Computed values

| compound | system | theory | remark | NQCC C_Q for Ga-71 [MHz] | asymmetry ηQ of the quadrupole coupling tensor |
|---|---|---|---|---|---|
| non-crystalline In–Ga–Zn oxide with [In]:[Ga]:[Zn] = 1:2:1 | Ga atom (neighbours O at 1.80, 1.85, 1.85 and 1.93 Å; nearest metal In at 2.92 Å; 2.48 Å from the defect) at an O vacancy (charge +2; the missing O was bonded to 1 In and 2 Ga; nearest metals Ga at 2.1 Å, In at 2.4 Å, Ga at 2.5 Å, Ga at 3.2 Å and Ga at 3.4 Å) | LAK on r2SCAN geometries | such values missed their lab check; a learned potential made the glass | 22.9 | 0.59 |
| non-crystalline In–Ga–Zn oxide with [In]:[Ga]:[Zn] = 2:2:1 | Ga atom (bonded to 4 O; 2.95 Å from the defect) at interstitial H (charge -1; as a hydroxyl; nearest metals Zn at 2.5 Å, Ga at 2.5 Å, In at 2.8 Å, Zn at 2.8 Å and In at 3.0 Å) | r²SCAN | such values missed their lab check; a learned potential made the glass; metals trap two of the electrons, and in HSE06 such forms are almost never as stable as charge +1 | -10.5 | 0.73 |